DFT results

cubic intermetallic MnNi7 (Fm-3m, No. 225) by r²SCAN → bulk modulus K 205 GPa
HfO2 (Pbcn), compare: structure by LDA against the same structure relaxed again → LDA energy relative to the lower-energy structure reported for its trial 57 meV/atom
cubic Ta3Al3C (tantalum aluminum carbide) (Fd-3m, No. 227) by r²SCAN → modulus of rigidity 123 GPa, Young's modulus of elasticity 308 GPa
monoclinic In3S2 (indium sulfide) (C2/m, No. 12), temperature: 900, bands: hse06 by Boltzmann transport at a constant relaxation time (r²SCAN's bands fitted to HSE06's, with spin-orbit coupling) → Seebeck coefficient S at 900 K and zero doping -209 uV/K